Simulation summary

PbSnSb2O8 (space group C2/m)
functional: MACE-MPA-0 (machine-learned potential)
ΔEf: -1.44 eV/atom

C6H12CuN2O8 (space group P-1)
functional: DFT (LDA)
remark: doubtful: it includes the strain energy of another functional's geometry
ΔEf: -0.76 eV/atom